Computed values

When orthorhombic Ag₃Cu₇ in Pmmm is calculated with PET-OMAD-S (machine-learned potential), the bulk elastic modulus is 138 GPa. When an As dopant on a Ge site (6-fold site) in monoclinic CuMn₂Ge₂ in P2/c (1 in 12) is calculated with BEEF-vdW, the D(E) averaged from about 0.4 eV below to about 0.4 eV above EF is 0.584 states/eV per atom, the spin polarization P close to the Fermi level is -9.93 %, the total spin moment per cell is 20.69 Bohr magnetons and the largest atomic spin magnetic moment is 1.961 Bohr magnetons. We ran HISS on Ta2MoN3 in Pmc21 and found that its D(E) averaged from about 0.4 eV below to about 0.4 eV above EF is 0.321 states/eV per atom. When the (100) surface plane of orthorhombic In₄AlPSb₄ in Imm2 (8.9 Å film) is calculated with HSE06, the calculated band-gap energy is 1.42 eV.